Calculated properties

- hexagonal Zn3GeAl [No. 186]: hybrid DFT (HSE06) theoretical band-gap energy 0.00 eV
- orthorhombic Al3SbSe2 [No. 71], under 0.5 GPa pressure: hybrid DFT (HSE06) theoretical band-gap energy 0.00 eV
- L12 PtCo3: hybrid DFT (HSE06) theoretical band-gap energy 0.00 eV
- hexagonal Mo-Rh-Ni compound MoRhNi [No. 194]: DFT (r2SCAN) theoretical band-gap energy 0.00 eV
- trigonal NbTaSrCa3O9 [No. 156]: HISS theoretical band-gap energy 5.30 eV
- cubic Ti-Hf-Nb-Ir compound TiHfNbIr [No. 216]: hybrid DFT (HSE06) theoretical band-gap energy 0.00 eV
- monoclinic Ta-Rh-Au compound Ta4Rh3Au5 [No. 8]: DFT-PBEsol theoretical band-gap energy 0.00 eV
- 8H-ZnS, under biaxial strain of -0.8% in the (11-20) plane: TM theoretical band-gap energy 2.31 eV [experiment: unstrained ZnS (8H, P63mc): band gap = 3.83 eV]
- RbLiCdO2 [C2/m]: HISS theoretical band-gap energy 3.33 eV
- triclinic Al2Be2Si2P5N [No. 1]: evGW0@r2SCAN theoretical band-gap energy 1.92 eV
- orthorhombic Nb-Mo compound Nb5Mo [No. 65]: WC theoretical band-gap energy 0.00 eV
- cubic vanadium tin telluride (V4SnTe8) [No. 216]: hybrid DFT (HSE06) theoretical band-gap energy 0.00 eV
- tetragonal scandium hafnium titanium antimonide (ScHfTi2Sb2) [No. 107]: hybrid DFT (HSE06) theoretical band-gap energy 0.00 eV
- orthorhombic zinc nitride (Zn2N) [No. 58]: hybrid DFT (HSE06) theoretical band-gap energy 0.00 eV
- rhombohedral FeLaO3: PBEsol+DMFT theoretical band-gap energy 2.85 eV
- tetragonal Ca-Ti-Ga compound CaTi2Ga4 [No. 139]: hybrid DFT (HSE06) theoretical band-gap energy 0.00 eV
- trigonal titanium tin platinum sulfide (TiSnPtS6) [No. 156]: CAM-B3LYP theoretical band-gap energy 3.52 eV
- tetragonal ordered In0.5Ga0.5As0.5P0.5 [No. 115]: r2SCAN+D3(BJ)-ATM theoretical band-gap energy 0.90 eV
- monoclinic bismuth vanadium oxide (BiVO4) [No. 5]: r2SCANh theoretical band-gap energy 4.19 eV
- NiAs-type SnAu, under biaxial strain of -2.4% in the (0001) plane: DFT-PBEsol theoretical band-gap energy 0.00 eV [experiment: unstrained SnAu (B8_1, P63/mmc): band gap = 0 eV (a metal, no gap)]
- orthorhombic SiH3Cl [No. 36], under 4 GPa pressure: PBE0 theoretical band-gap energy 7.13 eV
- rhombohedral titanium carbide (Ti3C) [No. 167], in the unit cell of Ti3O: PBEsol+U theoretical band-gap energy 0.00 eV
- PtAu5 [Cmmm]: hybrid DFT (HSE06) theoretical band-gap energy 0.00 eV
- NaAgTe [P63/mmc]: HSEsol theoretical band-gap energy 1.06 eV